Simulation summary

| Compound | Space group | System | Functional | Result |
|---|---|---|---|---|
| LaFe3O4 | Pm-3n, cubic | - | HSE06 | density of states within about 0.4 eV of the Fermi energy 0.306 states/eV per atom; spin polarisation near the Fermi level -83.94 %; maximum spin magnetic moment on a single atom 3.498 Bohr magnetons |
| MnCr3Pt12 | Im-3m | - | WC | density of states within about 0.4 eV of the Fermi energy 1.113 states/eV per atom; spin polarisation near the Fermi level 53.98 %; maximum spin magnetic moment on a single atom 3.755 Bohr magnetons |
| TaNbW2Co8 | P3m1, trigonal | -4.5% uniaxial strain parallel to [1-100] | HSE06 | density of states within about 0.4 eV of the Fermi energy 0.668 states/eV per atom; ΔE vs. the undeformed cell 29.44 meV per atom; σ (uniaxial, tension positive) -16.66 GPa |
| TaW3S5Te3 | P3m1, trigonal | -2.25% biaxial strain parallel to (0001), zero out-of-plane strain | LDA | density of states within about 0.4 eV of the Fermi energy 0.235 states/eV per atom |